formula & symmetry & system & theory & remark & result \\
\hline
diamond cubic silicon & - & interstitial Co (Co$_{i}$) & HSE06 hybrid DFT & shallow levels aren't counted & highest stable charge state 1 e; lowest charge at which the defect is stable 0 e \\
Au3TaTe4 & P-43m & (110) surface, ending in half a plane of Au2Te2 over AuTaTe2, from the bulk band edges & HSE06 hybrid DFT & - & valence band maximum below the vacuum level 4.66 eV \\
Ba2ZnO3 & C2/c & Zn vacancy, in the growth that favours it most & r²SCAN with HSE06 band edges & further charges may be stable & ΔE$_f$(q = +1) with the Fermi energy at the VBM 1.80 eV; ΔE$_f$(q = 0) with the Fermi energy at the VBM 2.76 eV; ΔE$_f$(q = -1) with the Fermi energy at the VBM 3.69 eV; ΔE$_f$(q = -2) with the Fermi energy at the VBM 4.86 eV \\
AgScP$_2$S$_6$ & #163 & N substitutional on S (N$_{S}$), under the most favorable growth conditions for the defect & r²SCAN+rVV10 with HSE06 band edges & further charges may be stable & ΔE$_f$(q = 0) with the Fermi energy at the VBM 2.12 eV; ΔE$_f$(q = -1) with the Fermi energy at the VBM 2.98 eV \\
Ba2NbWN5 & Cmc21 & (010) surface, ending in half a plane of N over N and W, from the bulk band edges & HSE06 hybrid DFT & - & EA 3.05 eV \\
SrMgSi & #62 & (001) face, Sr termination above Si, from the bulk band edges & HSE06 hybrid DFT & - & EA 1.83 eV \\
EuZnGe & #194 & neutral vacant Zn site (Va$_{Zn}$), under zinc-rich conditions & r2SCAN meta-GGA & - & defect formation energy without geometry optimisation 1.36 eV; variation of the total magnetic moment -1.6 μB \\
CuAlTeSe & Cc & Mg on Cu's site, in the growth that favours it most & r²SCAN with HSE06 band edges & further charges may be stable & ΔE$_f$(q = +1) with the Fermi energy at the VBM 0.01 eV; ΔE$_f$(q = -1) with the Fermi energy at the VBM 4.03 eV \\